1. Mo2SSe3 (space group P-3m1), +1.5% biaxial strain in the (0001) plane, other dimensions held: r2SCAN+D3(BJ) CBM effective mass 0.64 m₀